HSE06 on r²SCAN geometries predicts that a Zn atom (bonded to 4 O; 2.49 Å from the defect) at interstitial H (charge -1; as a hydroxyl; nearest metals In at 2.5 Å, Zn at 2.5 Å, In at 2.6 Å, In at 2.7 Å and In at 3.0 Å) in non-crystalline In-Zn oxide of metal composition In:Zn = 2:1 (remark: such values missed their lab check; a learned potential made the glass; it may ionize in a larger cell; metals trap two of the electrons, and in HSE06 such forms are almost never as stable as charge +1) has a ⁶⁷Zn quadrupolar coupling constant C_Q of 14.7 MHz.

LAK on r²SCAN geometries predicts that a Zn atom (bonded to 4 O; 3.96 Å from the defect) at an O vacancy (charge 0; the missing O was bonded to 4 Zn; nearest metals Zn at 1.7 Å, Zn at 1.7 Å, Zn at 1.8 Å, Zn at 2.4 Å and Zn at 3.2 Å) in non-crystalline In-Zn oxide of metal composition In:Zn = 1:5 (remark: such values missed their lab check; a learned potential made the glass) has a ⁶⁷Zn quadrupolar coupling constant C_Q of 12.1 MHz.

r2SCAN meta-GGA gives a Zn atom (bonded to 4 O; 3.28 Å from the defect) at an O vacancy (charge +2; the missing O was bonded to 1 In and 3 Zn; nearest metals In at 1.9 Å, Zn at 2.2 Å, Zn at 2.6 Å, Zn at 3.0 Å and Zn at 3.3 Å) in non-crystalline In-Zn oxide of metal composition In:Zn = 1:1 (remark: such values missed their lab check; a learned potential made the glass; includes a lasting rearrangement of the glass) a ⁶⁷Zn quadrupolar coupling constant C_Q of 16.7 MHz and an asymmetry parameter η of the electric field gradient tensor of 0.68.

r2SCAN meta-GGA gives a Zn atom (bonded to 4 O; 3.79 Å from the defect) at an O vacancy holding one H (charge +1; as H on metal; the missing O was bonded to 3 In and 2 Zn; nearest metals Zn at 1.9 Å, In at 2.1 Å, In at 2.5 Å, In at 2.7 Å and Zn at 2.7 Å) in non-crystalline In-Zn oxide of metal composition In:Zn = 1:2 (remark: such values missed their lab check; a learned potential made the glass) a ⁶⁷Zn quadrupolar coupling constant C_Q of -17.2 MHz and an asymmetry parameter η of the electric field gradient tensor of 0.85.

HSE06 on r²SCAN geometries predicts that a Zn atom (neighbours O at 1.88, 1.93, 2.07 and 2.08 Å; nearest metal Ga at 2.85 Å; 2.22 Å from the defect) at an O vacancy (charge +2; the missing O was bonded to 1 In, 2 Ga and 1 Zn; nearest metals Ga at 1.9 Å, Zn at 2.2 Å, In at 2.3 Å, Ga at 2.4 Å and Ga at 3.5 Å) in a-In–Ga–Zn–O with cation ratio In:Ga:Zn = 1:4:1 (remark: such values missed their lab check; a learned potential made the glass; includes a lasting rearrangement of the glass) has a ⁶⁷Zn quadrupolar coupling constant C_Q of 37.4 MHz and an asymmetry parameter η of the electric field gradient tensor of 0.52.

HSE06 on r²SCAN geometries gives a Zn atom (bonded to 4 O; 3.69 Å from the defect) at an O vacancy (charge 0; the missing O was bonded to 1 In and 3 Zn; nearest metals In at 1.4 Å, Zn at 1.9 Å, Zn at 2.0 Å, Zn at 2.2 Å and Zn at 3.2 Å) in amorphous In-Ga-Zn oxide (In:Ga:Zn = 2:1:3) (remark: such values missed their lab check; a learned potential made the glass) a ⁶⁷Zn quadrupolar coupling constant C_Q of 25.8 MHz.

r2SCAN meta-GGA predicts that a Zn atom (bonded to 4 O; 2.50 Å from the defect) at interstitial H (charge -1; as a hydroxyl; nearest metals Zn at 2.4 Å, Zn at 2.5 Å, In at 2.6 Å, Ga at 2.9 Å and Ga at 3.3 Å) in a-In–Ga–Zn–O with cation ratio In:Ga:Zn = 2:3:1 (remark: such values missed their lab check; a learned potential made the glass; metals trap two of the electrons, and in HSE06 such forms are almost never as stable as charge +1; includes a lasting rearrangement of the glass) has a ⁶⁷Zn quadrupolar coupling constant C_Q of -17.0 MHz and an asymmetry parameter η of the electric field gradient tensor of 0.43.

LAK on r²SCAN geometries predicts that a Zn atom (bonded to 4 O and 1 H; to 5 O without the defect; 2.24 Å from the defect) at an O vacancy with one H 2.0 Å away (charge -1; as H on metal; the missing O was bonded to 3 In and 1 Ga; the metals nearest to the vacant site are Ga at 1.8 Å, In at 1.8 Å, In at 2.2 Å, In at 2.4 Å and Ga at 3.8 Å) in a-In–Ga–Zn–O with cation ratio In:Ga:Zn = 3:2:1 (remark: such values missed their lab check; a learned potential made the glass; it may ionize in a larger cell; metals trap two of the electrons, and in HSE06 such forms are almost never as stable as charge +1) has a ⁶⁷Zn quadrupolar coupling constant C_Q of -25.0 MHz.